Simulation summary

Task: estimate the PBEsol on rescaled r2SCAN geometries result for interstitial F in Ru2Al3 (I4/mmm) (under 1 bar each of HF and H2, if no compound forms) (remark: not checked against measurements).
Answer: log₁₀ ceq (dissolved F atoms per host atom, T = 100 °C) -38.5, log₁₀ ceq (dissolved F atoms per host atom, T = 400 °C) -23.1 and log₁₀ ceq (dissolved F atoms per host atom, T = 800 °C) -15.9

Q: What does ωB97M-V//ωB97X-D3(BJ) give for the gas-phase dissociation ZnMe(OPh)⁺ → ZnMe⁺ + OPh (remark: not checked against measurements)?
A: The ΔE of dissociation at 0 K is 2.87 eV.

Q: What does ωB97M-V//ωB97X-D3(BJ) give for the gas-phase dissociation Hf(MeCp)Me → Hf(MeCp) + CH3 (remark: not checked against measurements; spin-contaminated)?
A: The bond dissociation energy D_0 is 3.13 eV.

Task: estimate the ωB97X-D3(BJ) result for the gas-phase oxidative addition Ru(CH2CHCHCH2)(CO)2 + HI → RuH(CH2CHCHCH2)I(CO)2 (remark: a species has a lower, rearranged form; the path may end in a higher isomer of the product).
Answer: Hirshfeld charge on Ru in the product 0.28 e

Q: What does DFT-HSE06 give for Al on Mo's site in a stack of amorphous Al2O3 between Mo(110) electrodes (in the electrode's outer plane at interface 1, at a site bonded to 3 Al + 10 Mo, 8.9×10¹³ per cm²) (remark: one site in one model; a hybrid's energy for a metal is a doubtful reference; not checked against measurements)?
A: The formation energy at the electrode's Fermi level (against fcc Al and bcc Mo) is -0.69 eV.

Task: estimate the one-shot HSE06 on r2SCAN+rVV10 orbitals and geometries result for a free-standing slab model of the anatase (I41/amd) TiO2 (101) surface containing 4 cation layers (2 by 1 cell, each surface having taken up 4 HF for every 39 Å²) (remark: not checked against measurements; some molecules are loosely bound and turn easily; sensitive to the arrangement of H; one-shot gaps come out too wide in this compound; the k-mesh can miss a band edge).
Answer: depth of the bulk conduction band minimum below the higher of the two surface vacuum levels 5.44 eV and electron affinity from the bulk CBM at the surface with the lower vacuum level 4.98 eV

Q: What does DFT-r2SCAN give for interstitial Cl diffusion in titanium trialuminide (No. 139) (highest-energy transition state of 3D migration, Cl with 3 Al and 2 Ti neighbors, host Al off-site)?
A: The minimum Cl-Al distance is 2.10 Å, the minimum Cl-Ti distance is 2.43 Å and the distance from Cl to the nearest ideal Al lattice site (vacant) is 1.35 Å.

Q: What does transition-state theory on r2SCAN+rVV10 give for the reaction [C4H8O]* + Ru(chd)(CO)3 → [C4H8O]Ru(chd)(CO)2* + CO (Ru(chd)(CO)3 = tricarbonyl(1,3-cyclohexadiene)ruthenium) at a full inhibitor layer of butanal (bound by butanal → C4H8O*; 0.9 per nm²) on amorphous Si3N4 with 4.3 NH2 and 4.3 NH per nm² (1.16 nm² cell, gas at 10 Pa) (remark: not checked against measurements; a structure isn't fully relaxed; from a constrained structure, not a true saddle; its edge-sharing tetrahedra may be unusually reactive; one patch of a glass that a learned potential made; the slab has a lower form; with estimated vibrations)?
A: The log10 of the prefactor of the reaction from the adsorbed state in s⁻¹ at 250 °C is 13.1 and the log10(k/s⁻¹) from the adsorbed state at 250 °C is -26.2.

Q: What does rev-vdW-DF2 give for the surface reaction CH3CH2OH(ad) → CH3CH2O(ad) + H(ad) on ethylbenzene-modified Ru(0001) (1.3 molecules nm⁻²) (1.59 nm² cell, PhEt: ethylbenzene) (remark: not checked against measurements)?
A: The ΔrE for separately adsorbed species is -0.67 eV.

Q: What does LAK on r2SCAN geometries give for an O atom (bonded to 2 In, 1 Ga and 1 Zn; 2.88 Å from the defect) at interstitial H (charge -1; as H on metal; nearest metals Zn at 1.7 Å, In at 1.9 Å, Zn at 2.5 Å, In at 2.9 Å and Zn at 3.2 Å) in amorphous In-Ga-Zn oxide (In:Ga:Zn = 1:1:4) (remark: such values missed their lab check; a learned potential made the glass; usually not the lowest form at this charge)?
A: The ¹⁷O NMR quadrupolar coupling parameter C_Q is -2.49 MHz.

Task: estimate the HSE06 on r2SCAN geometries result for a Ga atom (bonded to 4 O at 1.83 to 1.90 Å) (the lower in coupling of 2 such) in Ga2O3 in the amorphous state (quenched structure 1, no defects) (remark: such values missed their lab check; a learned potential made the glass).
Answer: ⁷¹Ga C_Q -26.6 MHz

Q: What does ωB97M-V//ωB97X-D3(BJ) give for the gas-phase dissociative ionization e⁻ + CH2BrI → CH2I + Br⁺ + 2 e⁻?
A: The thermodynamic threshold (T = 0 K) is 14.40 eV.

Q: What does HSE06 on r2SCAN+rVV10 geometries give for rocksalt MgO ((111) film coherently strained to TiN, space group R-3m) (remark: not checked against measurements; functionals give different space groups)?
A: The computed Eg is 6.45 eV.

Task: estimate the r2SCAN+rVV10 result for the reaction SiH3* → SiH2* + H* (decomposition of an adsorbed fragment; the group's H moves to a surface C atom that is two bonds from its site) at two neighbouring atoms of a step's edge (C-SiH3 and bare C) on H-covered 4H-SiC(0001) with bilayer steps, apart from the reacting sites (2.62 nm² supercell) (remark: this method missed its lab check on barriers).
Answer: reaction barrier 0.71 eV and backward reaction barrier 1.46 eV

Task: estimate the transition-state theory on PBEsol with r2SCAN+rVV10's prefactor result for a single Ir adatom at a B-type step on Ir(111) with Mg in every other edge site (remark: the same calculation in r2SCAN+rVV10 missed its lab check on barriers; the adatom is metastable, as it's lower once it enters or rearranges the surface; the added element's arrangement is assumed).
Answer: hop frequency per pathway on the terrace at 25 °C 57000 s⁻¹, hop frequency per pathway on the terrace at 100 °C 1.9e+06 s⁻¹, hop frequency per pathway on the terrace at 250 °C 1.1e+08 s⁻¹ and hop frequency per pathway on the terrace at 400 °C 9.8e+08 s⁻¹

Task: estimate the RPBE//r2SCAN+rVV10 result for the reaction Hf* + 4 Cl* + DME(g) → Hf vacancy + HfCl4(DME)(g) (DME = 1,2-dimethoxyethane) at a top Hf atom (originally bonded to 4 O and 3 Cl) on chlorinated m-HfO2(-111), Cl areal density 9.2 × 10¹⁴ cm⁻² (1.31 nm² supercell) (remark: not checked against measurements; includes the strain of a crowded layer; may include a rearrangement of the surface).
Answer: energy of the overall reaction per atom removed -2.73 eV

Task: estimate the r2SCAN + Boltzmann transport with electron-phonon scattering result for Ni2Ga3 (No. 164) (remark: this method missed its lab check).
Answer: phonon-limited electrical resistivity along a at 295 K 6.11 μΩ-cm, c-axis phonon-limited resistivity at 295 K 8.92 μΩ-cm, electron-phonon resistivity ρe-ph at 295 K (inverse of the orientationally averaged conductivity) 6.82 μΩ-cm and electron mean free path λ at 295 K, from the ρλ product and the phonon-limited resistivity 19.6 nm

Q: What does r2SCAN+rVV10 give for a top Zr atom (originally bonded to 6 F) carrying 2 Cl (the surface has 2 F fewer) on amorphous ZrF4 (1.39 nm² cell) (remark: a state may be metastable; one site of one small amorphous model)?
A: The Bader net atomic charge (NAC) of Zr is 2.72 e, the sum of the Bader charges of the ligands is -1.15 e, the outward displacement Δz of the zirconium atom is -0.09 Å, the shortest bond distance from the Zr atom to the surface is 2.05 Å and the number of surface bonds retained by the Zr atom is 5.

Q: What does RPBE//rev-vdW-DF2 give for an adlayer of MoCp on Mo(111) (1.2 nm² cell) (remark: not checked against measurements; a forced packing, past saturation)?
A: The mean energy of formation per adsorbate from Mo(s), CH4(g) and H2(g) at 4.2 per nm² is 6.22 eV and the mean energy of formation per adsorbate from Mo(s), CH4(g) and H2(g) at 5.8 per nm² is 7.23 eV.

Q: What does DFT-r2SCAN give for an O atom (neighbours Ga at 1.86 Å (which has 4 O), Ga at 1.92 Å (5 O), Zn at 2.20 Å (5 O), In at 2.22 Å (6 O)) in InGaZnO4 in the amorphous state (quenched structure 3, no defects) (remark: not checked against measurements; a learned potential made the glass)?
A: The initial-state O 1s core-level binding energy shift relative to the O average in the defect-free film is 0.31 eV.

Task: estimate the scalar-relativistic LDA result for a single gas-phase pair of neutral Cu and Xe atoms (lowest-energy state found, with respect to the isolated atoms) (remark: not checked against measurements).
Answer: interaction energy at a separation of 2.2 Å 0.074 eV, interaction energy at a separation of 2.4 Å -0.266 eV and interaction energy at a separation of 2.6 Å -0.332 eV

Q: What does DFT-r2SCAN give for a Zn atom (with a share of the trapped electrons; neighbours O at 1.94, 1.99 and 2.03 Å; nearest metal In at 2.56 Å; 1.8 Å from the defect) at an O vacancy (charge 0; the missing O was bonded to 2 In and 2 Zn; nearest metals Zn at 1.8 Å, In at 1.9 Å, Zn at 2.2 Å, In at 2.5 Å and In at 2.9 Å) in amorphous In-Ga-Zn oxide (In:Ga:Zn = 2:1:2) (remark: a learned potential made the glass; it may ionize in a larger cell)?
A: The defect-induced increase in the s-electron population of the atom's sphere is 0.05.

Q: What does HSE06 on r2SCAN geometries give for an O atom (bonded to 3 In at 2.10 to 2.23 Å) in amorphous indium gallium zinc oxide with an atomic ratio of In:Ga:Zn = 2:1:1 (quenched structure 6, no defects) (remark: such values missed their lab check; a learned potential made the glass)?
A: The ¹⁷O NMR quadrupolar coupling parameter C_Q is 3.71 MHz.

Q: What does DFT-HSE06 give for an O vacancy with added 2 F near the interface of orthorhombic Hf0.5Zr0.5O2(100) on amorphous SiO2 (within orthorhombic-phase Hf0.5Zr0.5O2 at a distance of 0.3 Å from interface 1) (remark: one site in one model; this method missed its lab check)?
A: The Fermi energy, from the orthorhombic Hf0.5Zr0.5O2 VBM, at which charge states +1 and 0 are equally stable is 1.11 eV.